Calculated properties

When trigonal GaBN2 (P3m1) is calculated with PET-MAD-S 1.6 (machine-learned potential), the Hill shear modulus is 130.7 GPa, the E_Hill is 335.1 GPa, the stiffness matrix element C11 is 403.6 GPa, the stiffness matrix element C12 is 175.7 GPa, the stiffness matrix element C13 is 121.5 GPa and the stiffness matrix element C33 is 700.6 GPa. When CsRbNa4As2 (Pmm2) is calculated with MACE-MPA-0 (machine-learned potential), the Hill shear modulus is 7.61 GPa, the E_Hill is 19.49 GPa, the Poisson's ratio (Voigt–Reuss–Hill average) is 0.281, the longitudinal acoustic velocity (polycrystalline average) is 2.942 km/s, the transverse wave speed c_T in a polycrystalline solid is 1.623 km/s and the Debye temperature from elastic wave velocities is 167.7 K. When cubic beryllium indium oxide BeIn5O8 (F-43m) is calculated with MACE-MPA-0 (machine-learned potential), the Hill shear modulus is 45.72 GPa, the E_Hill is 121.2 GPa, the stiffness matrix element C11 is 176.1 GPa, the stiffness matrix element C12 is 85.18 GPa, the stiffness matrix element C44 is 45.89 GPa and the Poisson's ratio (Voigt–Reuss–Hill average) is 0.325. We ran PET-OMAD-S (machine-learned potential) on monoclinic intermetallic Y3Pd2Mg4 (C2/m) and found that its Hill shear modulus is 19.36 GPa, its E_Hill is 51.41 GPa, its Poisson's ratio (Voigt–Reuss–Hill average) is 0.328, its longitudinal acoustic velocity (polycrystalline average) is 4.069 km/s, its transverse wave speed c_T in a polycrystalline solid is 2.060 km/s and its Debye temperature from elastic wave velocities is 240.6 K. We ran GGA-PBEsol on CsLi2I3 (P-4m2) and found that its Hill shear modulus is 6.53 GPa, its E_Hill is 17.09 GPa, its stiffness matrix element C11 is 24.76 GPa, its stiffness matrix element C12 is 7.71 GPa and its stiffness matrix element C13 is 12.01 GPa. When rhombohedral ordered Zn0.25Cd0.75Te0.25Se0.75 (R3m) is calculated with MACE-MPA-0 (machine-learned potential), the Hill shear modulus is 15.29 GPa, the E_Hill is 40.86 GPa, the stiffness matrix element C11 is 66.14 GPa, the stiffness matrix element C12 is 31.03 GPa, the stiffness matrix element C13 is 26.87 GPa and the stiffness matrix element C33 is 72.54 GPa. We ran MACE-MPA-0 (machine-learned potential) on rhombohedral manganese iron silicide MnFe3Si4 (R3) and found that its Hill shear modulus is 122.1 GPa, its E_Hill is 293.6 GPa, its stiffness matrix element C11 is 323.3 GPa, its stiffness matrix element C12 is 78.26 GPa, its stiffness matrix element C13 is 83.19 GPa and its stiffness matrix element C33 is 344.1 GPa. We ran EAM (force field) on tetragonal intermetallic TaTi5Fe2 (P-4m2) (remark: doubtful: the cell is unstable against strain in DFT) and found that its Hill shear modulus is 43.60 GPa, its E_Hill is 118.1 GPa, its stiffness matrix element C11 is 274.5 GPa, its stiffness matrix element C12 is 63.13 GPa, its stiffness matrix element C13 is 64.42 GPa and its stiffness matrix element C33 is 283.8 GPa. When tetragonal lithium magnesium tin sulfide Li2MgSnS4 (I-4) is calculated with MACE-MPA-0 (machine-learned potential), the Hill shear modulus is 17.37 GPa, the E_Hill is 44.55 GPa, the stiffness matrix element C11 is 46.50 GPa, the stiffness matrix element C12 is 24.07 GPa, the stiffness matrix element C13 is 29.57 GPa and the stiffness matrix element C33 is 48.45 GPa. When trigonal Cd3Hg3Se5Te (P3m1) is calculated with Stillinger-Weber (force field), the Hill shear modulus is 22.34 GPa, the E_Hill is 58.29 GPa, the stiffness matrix element C11 is 80.52 GPa, the stiffness matrix element C12 is 33.98 GPa, the stiffness matrix element C13 is 32.92 GPa and the stiffness matrix element C33 is 87.41 GPa. We ran optB88-vdW on hexagonal ordered Cs0.5Rb0.5LaO2 (P-6m2) and found that its Hill shear modulus is 35.14 GPa, its E_Hill is 90.61 GPa, its stiffness matrix element C11 is 153.6 GPa, its stiffness matrix element C12 is 56.60 GPa and its stiffness matrix element C13 is 32.23 GPa. When monoclinic calcium mercury arsenide CaHgAs (C2/m) is calculated with GGA-PBEsol, the Hill shear modulus is 21.62 GPa, the E_Hill is 56.92 GPa, the Poisson's ratio (Voigt–Reuss–Hill average) is 0.316, the longitudinal acoustic velocity (polycrystalline average) is 3.385 km/s, the transverse wave speed c_T in a polycrystalline solid is 1.755 km/s and the Debye temperature from elastic wave velocities is 200.3 K. We ran HSE06 on tetragonal ordered MnSe0.2Te0.8 (I-4m2) (remark: not the ground state) and found that its Hill shear modulus is 13.14 GPa, its E_Hill is 35.76 GPa, its stiffness matrix element C11 is 64.17 GPa, its stiffness matrix element C12 is 27.61 GPa, its stiffness matrix element C13 is 37.33 GPa and its stiffness matrix element C33 is 52.17 GPa. We ran PET-OMat-S (machine-learned potential) on orthorhombic titanium niobium platinum silicide TiNbPtSi3 (Amm2) and found that its Hill shear modulus is 52.26 GPa, its E_Hill is 139.5 GPa, its Poisson's ratio (Voigt–Reuss–Hill average) is 0.334, its longitudinal acoustic velocity (polycrystalline average) is 5.351 km/s, its transverse wave speed c_T in a polycrystalline solid is 2.669 km/s and its Debye temperature from elastic wave velocities is 354.9 K. When triclinic C2H14F4O5SeZr (P-1) is calculated with SevenNet-0+D3(BJ) (machine-learned potential), the Hill shear modulus is 8.00 GPa, the E_Hill is 21.28 GPa and the Poisson's ratio (Voigt–Reuss–Hill average) is 0.330. We ran HSE06+D3 on orthorhombic chromium(II) bromide (CrBr2) (Cmc2_1) (remark: not the ground state) and found that its Hill shear modulus is 7.88 GPa, its E_Hill is 19.97 GPa, its largest single-site spin moment (m_max) is 3.756 μB and its Poisson's ratio (Voigt–Reuss–Hill average) is 0.267. When HgCd7S6Se2 (P3m1) is calculated with Stillinger-Weber (force field), the Hill shear modulus is 36.28 GPa, the E_Hill is 90.57 GPa, the stiffness matrix element C11 is 110.5 GPa, the stiffness matrix element C12 is 36.66 GPa, the stiffness matrix element C13 is 32.49 GPa and the stiffness matrix element C33 is 115.1 GPa. When Mn5Te4 (I4/m) is calculated with MACE-MPA-0 (machine-learned potential), the Hill shear modulus is 22.11 GPa, the E_Hill is 53.48 GPa, the stiffness matrix element C11 is 45.94 GPa, the stiffness matrix element C12 is 30.21 GPa, the stiffness matrix element C13 is 12.28 GPa and the stiffness matrix element C33 is 75.31 GPa. When orthorhombic RuCo2NiRhAl5 (Amm2) is calculated with MACE-MPA-0 (machine-learned potential), the Hill shear modulus is 104.4 GPa, the E_Hill is 264.9 GPa, the Poisson's ratio (Voigt–Reuss–Hill average) is 0.269, the longitudinal acoustic velocity (polycrystalline average) is 6.957 km/s, the transverse wave speed c_T in a polycrystalline solid is 3.913 km/s and the Debye temperature from elastic wave velocities is 557.8 K. We ran PET-MAD-S 1.6 (machine-learned potential) on rhombohedral ordered CdS0.4Se0.2Te0.4 (R-3m) and found that its Hill shear modulus is 27.99 GPa, its E_Hill is 73.09 GPa, its stiffness matrix element C11 is 96.41 GPa, its stiffness matrix element C12 is 44.93 GPa, its stiffness matrix element C13 is 44.91 GPa and its stiffness matrix element C33 is 102.5 GPa. We ran MACE-MPA-0 (machine-learned potential) on cubic intermetallic HfPdPb (F-43m) and found that its Hill shear modulus is 40.34 GPa, its E_Hill is 107.5 GPa, its stiffness matrix element C11 is 150.9 GPa, its stiffness matrix element C12 is 84.21 GPa, its stiffness matrix element C44 is 45.82 GPa and its Poisson's ratio (Voigt–Reuss–Hill average) is 0.332. When SrPd2B2 (Fddd) is calculated with PET-OMat-S (machine-learned potential), the Hill shear modulus is 28.53 GPa, the E_Hill is 79.18 GPa, the Poisson's ratio (Voigt–Reuss–Hill average) is 0.388, the longitudinal acoustic velocity (polycrystalline average) is 4.867 km/s, the transverse wave speed c_T in a polycrystalline solid is 2.086 km/s and the Debye temperature from elastic wave velocities is 276.7 K. We ran PET-OMat-S (machine-learned potential) on tetragonal intermetallic HgSnBi2 (P4_2/mmc) (remark: doubtful: it relaxed to a cell whose proportions differ from the given one's by over 8%) and found that its Hill shear modulus is 5.14 GPa, its E_Hill is 14.86 GPa, its highest Γ-point phonon frequency of the simulation cell is 81.57 1/cm, its energy relative to the Fm-3m ordering is 15.02 meV atom⁻¹, its Poisson's ratio (Voigt–Reuss–Hill average) is 0.446 and its longitudinal acoustic velocity (polycrystalline average) is 2.248 km/s. When monoclinic manganese molybdate (MnMoO4) (C2/c) is calculated with rVV10 (remark: not the ground state), the Hill shear modulus is 30.65 GPa, the E_Hill is 78.60 GPa, the largest single-site spin moment (m_max) is 4.089 μB and the Poisson's ratio (Voigt–Reuss–Hill average) is 0.282.